| formula | system | theory | remark | ground-state Bader charge of Rh [e] | atoms-in-molecules (AIM) charge on Rh with the core vacancy present and its charge counted [e] | spread of the Rh 3d5/2 initial-state shifts across like atoms (highest minus lowest) [eV] |
|---|---|---|---|---|---|---|
| adsorbate-free Rh(111) | surface Rh atom (bonded to 9 Rh, and to C of the adsorbate; 0.1 Å above the adsorbate-free surface's top heavy atom; one of 4 alike) beside the adsorbed product of the step CoCp(CO)2 → Co(C5H5)(CO)* + CO*, adsorbate coverage of 1.01 per nm² | r2SCAN on r2SCAN+rVV10 geometries | the product may have lower forms | 0.04 | -0.08 | 0.10 |